DFT results

P21/m MoTe2(001) on I41/amd YPO4(100) was studied in r2SCAN+rVV10, where its shortest nearest-neighbor distance across the interface equals 3.32 angstrom and its interface dipole equals -0.453 eV. Pnma Pt2Ge3 (100) on a P4_2/nmc ZrO2 (101) substrate was studied in r2SCAN+rVV10, where its shortest nearest-neighbor distance across the interface equals 1.97 angstrom and its interface dipole equals 0.193 eV. Within r2SCAN+rVV10, Cmcm YGe (111) on a Pna2_1 ZnCl2 (100) substrate is found to have a shortest nearest-neighbor distance across the interface of 2.35 angstrom and an interface dipole of -1.17 eV. I4_1/amd MoB (001) on a P4_2/mnm GeO2 (100) substrate was studied in r2SCAN+rVV10, where its shortest nearest-neighbor distance across the interface equals 1.44 angstrom and its interface dipole equals -1.72 eV. Within r2SCAN+rVV10, Pm-3m BaMoO3 (100) on a Pm-3m KMgF3 (100) substrate is found to have a shortest nearest-neighbor distance across the interface of 2.02 angstrom and an interface dipole of -0.356 eV. Within r2SCAN+rVV10, I4/mmm In (101) on a P6_3/mmc BN (0001) substrate is found to have a shortest nearest-neighbor distance across the interface of 3.72 angstrom and an interface dipole of 0.468 eV. C2/m CuAl (001) on a Fm-3m MgO (100) substrate was studied in r2SCAN+rVV10, where its shortest nearest-neighbor distance across the interface equals 2.17 angstrom and its interface dipole equals 1.75 eV. P2/c Lu2WO6 (101) on a P3_221 SiO2 (10-10) substrate was studied in r2SCAN+rVV10, where its shortest nearest-neighbor distance across the interface equals 1.62 angstrom.